DFT results

Calculations on Sb2TeSe2 [R3m] with r2SCAN+D4 yield a calculated band gap of a free layer of 0.93 eV.
With r2SCAN+rVV10, we obtain for Ta2Se [P4/nmm] a calculated band gap of a free layer of 0.00 eV.
Calculations on In3Te4 [R-3m] (orbitals: In Te) with r2SCAN+rVV10 yield a calculated band gap of a free layer of 0.00 eV.
Calculations on ZrTeS [P21/m] (orbitals: S Te Zr) with r2SCAN+rVV10 yield a calculated band gap of a free layer of 0.12 eV.
With r2SCAN+D4, we obtain for Si4TeS3 [P-1] a calculated band gap of a free layer of 1.68 eV.
With r2SCAN+rVV10, we obtain for In2Te2Se [R-3m] a calculated band gap of a free layer of 0.00 eV.
With r2SCAN+rVV10, we obtain for 1T-CrTe2 a calculated band gap of a free layer of 0.00 eV.
With r2SCAN+rVV10, we obtain for 1T-PdTe2 a calculated band gap of a free layer of 0.23 eV.
With r2SCAN+rVV10, we obtain for 1T-HfSe2 a calculated band gap of a free layer of 0.94 eV.
Calculations on PtSeS [P3m1] with r2SCAN+D4 yield a calculated band gap of a free layer of 1.79 eV.
With r2SCAN+rVV10, we obtain for CrTe5 [P2/m] a calculated band gap of a free layer of 0.00 eV.